bare Co(0001), reaction Ru(tmm)(CO)3 → Ru(tmm)(CO)2* + CO* (Ru(tmm)(CO)3 = tricarbonyl(trimethylenemethane)ruthenium) at a full inhibitor layer of aniline (bound by aniline → C6H6N* + ½ H2; 2.0 per nm²), less one molecule per cell,, 1.47 nm² cell / optB88-vdW//r2SCAN+rVV10 (remark: not checked against measurements) / reaction energy to the adsorbed products, relative to the separated reactants: -3.30 eV
MoO2F(ads) → MoO2(ads) + F(ads) on Mo(110) at an O precoverage of 10.7 nm⁻², in-plane cell area 1.12 nm² / r2SCAN+rVV10//rev-vdW-DF2 (remark: the same calculation in rev-vdW-DF2 missed its lab check on clean surfaces' barriers; the layer rearranges into a higher form than its reference, and a lower one may exist; the layer has a lower arrangement that the search missed; the barrier may be too high, as the path starts above the reactants' lowest state; the surface itself rearranges) / barrier height from the adsorbed reactant to the transition state: 2.25 eV / reverse activation barrier from the separately adsorbed products: 1.13 eV
polar orthorhombic (Pca21) Hf0.5Zr0.5O2 with Te on 3.12% of the cation sites, stress-free, Zr16Hf15TeO64 SQS supercell, one configuration / DFT-LDA (remark: not checked against measurements) / cell length a: 5.209 Å / b: 5.005 Å / c: 5.020 Å
gas-phase reaction MoO2Cl2(SMe2) → MoO2Cl2 + Me2S / CCSD(T)//PBE0-D3(BJ) / bond dissociation enthalpy (BDE) at 298 K: 58.8 kJ/mol
a-InGaZnO (In:Ga:Zn = 10:1:1), Ga atom (bonded to 4 O at 1.83 to 1.89 Å), sample 3, generated by quenching, no defect introduced / r2SCAN with semicore states (remark: such values missed their lab check; a learned potential made the glass; the sign means little, as η is near 1) / gallium-71 quadrupolar coupling C_Q: -9.2 MHz
the gas-phase dissociation SnMe2F2⁻ → SnMe2F⁻ + F / ωB97M-V//ωB97X-D3(BJ) (remark: not checked against measurements) / D(0 K): 3.67 eV
dissociative attachment (e + TiS → Ti + S⁻, gas phase) / B2GP-PLYP-D3(BJ)//ωB97X-D3(BJ) (remark: not checked against measurements; a ground state's spin is unsure) / thermodynamic energy threshold E_thr at 0 K: 2.51 eV
Ir (Fm-3m), freestanding nanowire (growth direction [100], diameter 0.65 nm), 9 atoms per unit cell / r2SCAN meta-GGA (remark: this method missed its lab check on elements' work functions; magnetic here, unlike the bulk, perhaps spuriously) / workfunction ϕ: 4.74 eV
clean (010) face of orthorhombic NiSi (Pnma, shortest axis b), C atom (in C2H5; bonded to 3 H and C) of reacted AlEt3 (split into C4H10Al (on Ni) and C2H5 (on Si)), adsorbed at an areal density of 0.89/nm² / r2SCAN on r2SCAN+rVV10 geometries (remark: the thin slab distorts; the surface is metastable, as it has a lower form; other products may be lower) / ground-state partial charge on C from Bader analysis: -0.03 e / QTAIM charge of C in the presence of the core hole, including the hole's charge: -1.13 e / Bader electrons gained by the adsorbate upon core-hole creation (overestimates the charge transfer): 0.43
amorphous In-Ga oxide (In:Ga = 2:1), O atom (neighbours Ga at 1.92 Å (which has 4 O), Ga at 1.93 Å (6 O), In at 2.23 Å (4 O), In at 2.62 Å (7 O); 2.34 Å from the defect) at an O vacancy (charge 0; the missing O was bonded to 2 In and 1 Ga; nearest metals In at 1.5 Å, In at 1.8 Å, Ga at 1.9 Å, Ga at 3.5 Å and In at 3.6 Å) / HSE06 on r2SCAN geometries (remark: such values missed their lab check; a learned potential made the glass) / ¹⁷O quadrupole coupling C_Q (eQV_zz/h): 3.93 MHz / asymmetry parameter of the nuclear quadrupole interaction: 0.44
hydroxylated wz-ZnO(0001) with 5.6 bridging OH per nm², reaction O-ZnEt* → O-ZnH* + CH2=CH2 (β-hydride elimination; following O-H* + ZnEt2 → O-ZnEt* + C2H6; the grafted Zn is bonded to one O and one OH of the surface), A = 1.08 nm² per surface cell / rev-vdW-DF2//r2SCAN+rVV10 (remark: not checked against measurements; the polar slab has an unscreened field) / forward reaction barrier, Ea,fwd: 1.70 eV / reverse reaction barrier relative to the adsorbed product state: 0.64 eV
alpha-quartz SiO2 (P3221), Os on Si's site, net spin 3 μB at charge -1 and 2 μB at charge -2, in a metastable form at charge -1 / HISS (remark: this method missed its lab check) / (-/2-) thermodynamic transition level above the valence band edge: 6.21 eV / (-/2-) thermodynamic transition level below the conduction band edge: 2.77 eV
dissociative ionization of gaseous Ga(OAc)2 by electron impact to give Ga(OAc), rearranged OAc⁺ and 2 outgoing electrons / PBE0-D3(BJ)//ωB97X-D3(BJ) (remark: not checked against measurements) / thermodynamic energy threshold E_thr at 0 K: 10.09 eV
bare MgO(100) surface, N atom (bonded to 2 C and Si, and to Mg of the surface) of intact adsorbed SiMe3(NMe2), adsorbed at an areal density of 0.71/nm² / PBEsol ΔSCF on r2SCAN+rVV10 geometries (remark: not checked against measurements) / EB(N 1s) − EB(N 1s of N bonded to 2 C and one Si in SiMe3(NMe2) gas): -0.05 eV
clean (110) surface of tungsten, reaction [C3H7O]* + HfCl4 → Cl* + [C3H7O]HfCl3 at a full inhibitor layer of isopropanol (bound by iPrOH → C3H7O* + ½ H2; 4.0 per nm²), A = 1.48 nm² per cell / r2SCAN+rVV10 (remark: not checked against measurements; the separated products may be too high) / reaction energy including product desorption, relative to the separated reactants: -0.31 eV
LiGe (I4_1/amd), r2SCAN lattice parameters and atomic positions / r2SCAN+SOC + Boltzmann transport with a constant mean free path (remark: the same calculation in r2SCAN missed its lab check) / weak-field ordinary Hall coefficient at 295 K with the magnetic field along the a axis: 5.61 ×10⁻¹⁰ m³/C / ordinary weak-field Hall coefficient at 295 K with the field along the c axis (negative for electron-like carriers): 0.874 ×10⁻¹⁰ m³/C / ordinary Hall effect (OHE) coefficient averaged over orientations at 295 K (weak field, negative for electrons): 4.03 ×10⁻¹⁰ m³/C